At the HSE06 hybrid DFT level, PbSr$_{2}$B$_{3}$P$_{3}$O$_{15}$ in C2 shows a calculated energy gap of 6.72 eV.
According to HSE06 hybrid DFT, Pd$_{2}$ZrZn in P6$_{3}$/mmc (on the lattice of MgZrPd2) has a calculated energy gap of 0.00 eV.